Computed values

With transition-state theory on r2SCAN+rVV10, we obtain for the reaction Ru(EtCp)2 → C14H17Ru* + H* (by C-H scission; Ru(EtCp)2 = bis(ethylcyclopentadienyl)ruthenium) at a full inhibitor layer of chlorotrimethylsilane (bound by SiMe3Cl → SiC3H8Cl* + ½ H2; 1.9 per nm²), less one molecule per cell, on clean (0001) surface of ruthenium (A = 1.57 nm², P = 10 Pa) (remark: not checked against measurements; an unconfirmed saddle; assumes that the H is carried off; the inhibitors move aside, over an unknown barrier; the reference layer relaxed to a lower form; with estimated vibrations) a log10 of the site-normalised net rate (s⁻¹) at 150 °C, parallel reactions not considered of 4.2, a log10 of the site-normalised net rate (s⁻¹) at 250 °C, parallel reactions not considered of 4.1 and a log10 of the site-normalised net rate (s⁻¹) at 350 °C, parallel reactions not considered of 4.1.

With transition-state theory on r2SCAN+rVV10, we obtain for the reaction B2H6 → B2H5* + H* (opening one of the surface's Si-Si bonds) on Si(100)-(2×1), with one H on each dimer atom (1.18 nm² cell, gas at 10 Pa) (remark: this method missed its lab check on sticking probabilities; a lower path may exist; with estimated vibrations) a log10 of the site-normalised net rate (s⁻¹) at 150 °C, parallel reactions not considered of -30.7, a log10 of the site-normalised net rate (s⁻¹) at 250 °C, parallel reactions not considered of -24.4, a log10 of the site-normalised net rate (s⁻¹) at 350 °C, parallel reactions not considered of -20.0 and a log10 of the site-normalised net rate (s⁻¹) at 450 °C, parallel reactions not considered of -16.9.

With transition-state theory on ωB97M-V//r2SCAN+rVV10, we obtain for the reaction CH3O3S* + H* → MeSO3H at a full inhibitor layer of methanesulfonic acid (bound by MeSO3H + OH* → CH3SO3* + H2O; 4.2 per nm²) on a-HfO2 slab with 6.7 surface OH per nm² (slab cell with a surface area of 1.19 nm²) (remark: r2SCAN+rVV10 missed its lab check on layers' densities and losses; a higher saddle may lie on the way; one patch of a glass that a learned potential made; the loss may only thin the layer) a log10 of the site-normalised net rate (s⁻¹) at 150 °C, parallel reactions not considered of -10.2, a log10 of the site-normalised net rate (s⁻¹) at 250 °C, parallel reactions not considered of -4.7, a log10 of the site-normalised net rate (s⁻¹) at 350 °C, parallel reactions not considered of -1.0 and a log10 of the site-normalised net rate (s⁻¹) at 450 °C, parallel reactions not considered of 1.7.

With transition-state theory on HSE06-D3(BJ)//r2SCAN+rVV10, we obtain for the reaction [C5H7O2]* + Hf(MeCp)2Me(OMe) → Me* + [C5H7O2]Hf(MeCp)2(OMe) (Hf(MeCp)2Me(OMe) = methoxo(methyl)bis(methylcyclopentadienyl)hafnium) at a full inhibitor layer of acetylacetone (enol) (bound by Hacac + NH2* → C5H7O2* + NH3; 3.4 per nm²) on amorphous Si3N4 with 4.3 NH2 and 4.3 NH per nm² (1.16 nm² cell, gas at 10 Pa) (remark: not checked against measurements; from a constrained structure, not a true saddle; its edge-sharing tetrahedra may be unusually reactive; one patch of a glass that a learned potential made; the final products' energy is unknown; the slab has a lower form; with estimated vibrations) a log10 of the site-normalised net rate (s⁻¹) at 150 °C, parallel reactions not considered of -69.0, a log10 of the site-normalised net rate (s⁻¹) at 250 °C, parallel reactions not considered of -56.8 and a log10 of the site-normalised net rate (s⁻¹) at 350 °C, parallel reactions not considered of -48.5.

Calculations on the reaction O-H* + HfCp(OMe)3 → O-Hf(C5H5)(OMe)2* + MeOH (HfCp(OMe)3 = (cyclopentadienyl)trimethoxohafnium) on a-Ta2O5 slab with 4.7 surface OH per nm² (A = 1.27 nm², P = 10 Pa) with transition-state theory on optB88-vdW//r2SCAN+rVV10 (remark: r2SCAN+rVV10 missed its lab check on sticking probabilities; includes a rearrangement of the surface; one patch of a glass that a learned potential made; the slab has a lower form; with estimated vibrations) yield a log10 of the site-normalised net rate (s⁻¹) at 150 °C, parallel reactions not considered of 4.1, a log10 of the site-normalised net rate (s⁻¹) at 250 °C, parallel reactions not considered of 4.1, a log10 of the site-normalised net rate (s⁻¹) at 350 °C, parallel reactions not considered of 4.1 and a log10 of the site-normalised net rate (s⁻¹) at 450 °C, parallel reactions not considered of 4.0.

Calculations on the reaction C2H5O* → C2H4 + OH* at a full inhibitor layer of ethanol (bound by EtOH + OH* → C2H5O* + H2O; 3.4 per nm²) on amorphous SiO2 with 4.1 OH per nm² (1.45 nm² cell) with transition-state theory on optB88-vdW//r2SCAN+rVV10 (remark: r2SCAN+rVV10 missed its lab check on layers' densities and losses; one patch of a glass that a learned potential made; the slab has a lower form; with estimated vibrations) yield a log10 of the site-normalised net rate (s⁻¹) at 150 °C, parallel reactions not considered of -14.2, a log10 of the site-normalised net rate (s⁻¹) at 250 °C, parallel reactions not considered of -9.0, a log10 of the site-normalised net rate (s⁻¹) at 350 °C, parallel reactions not considered of -5.6 and a log10 of the site-normalised net rate (s⁻¹) at 450 °C, parallel reactions not considered of -3.0.

Calculations on the reaction MoCl5 → MoCl4* + Cl* at a full inhibitor layer of p-toluidine (bound by toluidine → C7H8N* + ½ H2; 2.0 per nm²), less one molecule per cell, on clean (110) surface of tungsten (A = 1.48 nm², P = 10 Pa) with transition-state theory on optB88-vdW//r2SCAN+rVV10 (remark: not checked against measurements; from a constrained structure, not a true saddle; other bonds change too; the product can fall back, so it assumes a further step that takes 1 s; with estimated vibrations) yield a log10 of the site-normalised net rate (s⁻¹) at 250 °C, parallel reactions not considered of 1.1, a log10 of the site-normalised net rate (s⁻¹) at 400 °C, parallel reactions not considered of 1.1 and a log10 of the site-normalised net rate (s⁻¹) at 550 °C, parallel reactions not considered of 1.0.

Calculations on the reaction O-H* + MoO2Cl2 → O-MoO2Cl* + HCl at a full inhibitor layer of hexamethyldisilazane (bound by SiMe3(NHSiMe3) + H* → SiC3H9* + SiC3H11N; 2.7 per nm²), less one molecule per cell, on a-Al2O3 slab with 7.2 surface OH per nm² (A = 1.11 nm², P = 10 Pa) with transition-state theory on r2SCAN+rVV10 (remark: not checked against measurements; one patch of a glass that a learned potential made; the slab has a lower form; with estimated vibrations) yield a log10 of the site-normalised net rate (s⁻¹) at 250 °C, parallel reactions not considered of 0.2, a log10 of the site-normalised net rate (s⁻¹) at 400 °C, parallel reactions not considered of 0.0 and a log10 of the site-normalised net rate (s⁻¹) at 550 °C, parallel reactions not considered of -0.1.